DFT results

- SrHfO3 in Pnma: DFT (PBEsol) self-trapped hole (STH) stabilization energy obtained by solving the polaron equations 0.58 eV